Simulation summary

## (103)-oriented ordered CdSn₀.₅Ge₀.₅P₂ surface (space group I4̄, #82)
r2SCAN+rVV10 results
surface energy per unit area: 0.89 J m-2

## (100)-oriented ordered BeSe₀.₅S₀.₅ surface (space group P4̄m2, #115)
r2SCAN+rVV10 results
surface energy per unit area: 0.77 J m-2

## (101̄1)-oriented Al1 Hf1 Mn8 Zr2 surface (space group P3m1, #156)
r2SCAN results
surface energy per unit area: 1.92 J m-2

## (0001)-oriented Fe3 In1 Sn2 surface (space group P6/mmm, #191)
r2SCAN results
surface energy per unit area: 1.17 J m-2

## (110)-oriented Ga2 Mg1 N4 Sn1 surface (space group I4̄2m, #121)
r2SCAN results
surface energy per unit area: 1.87 J m-2

## (001)-oriented K1 O7 V3 surface (space group C2/m, #12)
r2SCAN results
surface energy per unit area: 0.41 J m-2

## (211)-oriented Cr1 Fe1 Mg1 O4 surface (space group Imma, #74)
r2SCAN+U results
remark: may be polar
surface energy per unit area: 1.70 J m-2

## (211)-oriented In3 Pt12 Ti1 surface (space group Im3̄m, #229)
r2SCAN results
surface energy per unit area: 1.82 J m-2

## (11̄0)-oriented S1 Se47 Si24 surface (space group P1, #1)
r2SCAN+rVV10 results
surface energy per unit area: 0.12 J m-2

## (001)-oriented lanarkite-type dilead molybdate surface
r2SCAN+rVV10 results
surface energy per unit area: 0.52 J m-2

## (100)-oriented Al2 La3 Ni6 surface (space group Im3̄m, #229)
r2SCAN results
surface energy per unit area: 1.15 J m-2

## (011)-oriented Co2 Ga1 Ho2 surface (space group Immm, #71)
r2SCAN results
surface energy per unit area: 1.43 J m-2